Computed values

At the r2SCAN level, MgCo6AsP3 (space group Amm2) shows an electrons per atom (filled shells, P 3p) of 3.8 and a band centre from the Fermi level (filled shells, P 3p) of -5.57 eV.

At the HSE06 level, NaCoRhF6 (space group P312) shows a theoretical least direct gap of 4.18 eV.

According to r2SCAN, Y3AgAl3Sn2 (space group P-62m) has a quadrupole coupling size (Al) of 3.47 MHz, a highest NQR line (Al) of 0.951 MHz, a field gradient Vzz (Sn) of -14.6 ×10²¹ V/m² and a field gradient's asymmetry (Sn) of 0.00.

According to r2SCAN, Zr3Cu2Al (space group P4/mmm) has a field gradient Vzz (Cu) of -0.69 ×10²¹ V/m², a field gradient's asymmetry (Cu) of 0.00, a quadrupole coupling size (Cu) of 3.68 MHz, a highest NQR line (Cu) of 1.84 MHz, a field gradient Vzz (Al) of -2.44 ×10²¹ V/m² and a field gradient's asymmetry (Al) of 0.00.

At the r2SCAN+rVV10 shifted to the HSE06 gap level, Rb4K3O2I3 (space group Immm) shows a theoretical onset above band gap of 0.35 eV, an onset of direct absorption at 10 per μm of 4.92 eV, a direct absorption at 589 nm of 0.19 per μm and an efficiency of an ideal solar cell 0.5 μm thick by direct absorption of 12.6 %.

At the r2SCAN level, Sr3InGaSn2 (space group Imm2) shows a resistivity times mean free path along worst axis of 223 ×10⁻¹⁶ Ω m².

According to r2SCAN, Ca2IrInC (space group P4/mmm) has a permittivity at 633 nm (ε1) of -1.3 and a permittivity at 633 nm (ε2) of 16.

According to r2SCAN, Cs4TlF5 (space group I4) has a mean Bader charge (Cs) of 0.89 e, a mean Bader charge (Tl) of 0.79 e and a mean Bader charge (F) of -0.87 e.

According to r2SCAN, K2Li2CeSe4 (space group C2/m) has a r2SCAN gap without the coupling of 1.09 eV.

At the r2SCAN level, CuHg2TeO6 (space group C2/m) shows a mean electron mass of 0.24 m_e.

At the r2SCAN level, CrAl6 (space group Cmcm) shows a bulk modulus of 92 GPa.

At the HSE06 level, SrAg2PdF6 (space group P21/c) shows a theoretical least direct gap of 3.22 eV and a theoretical band gap with spin-orbit coupling of 3.11 eV.

At the r2SCAN+rVV10 level, Ba2Bi2S5 (space group C2/m) shows a theoretical least direct gap with spin-orbit coupling of 1.08 eV.

According to r2SCAN+rVV10, Er2TeSe2 (space group Immm) (remark: 4f levels left out) has a theoretical least direct gap of 2.15 eV, a theoretical band gap with spin-orbit coupling of 1.48 eV and a theoretical least direct gap with spin-orbit coupling of 2.07 eV.

At the r2SCAN level, Sc2Ag8Zn (space group C2/m) shows a states at the Fermi level of 0.39 per eV per atom.

At the r2SCAN level, CaTiIr2Ga (space group I-4m2) shows a unscreened plasma energy of free electrons of 3.27 eV, a least unscreened plasma energy over polarisations of 3.12 eV, a lowest plasmon of 14.30 eV, a sunlight absorbed by an opaque piece of 48 %, a daylight through a 10 nm film of 23 % and a width of hyperbolic range of 0.00 eV.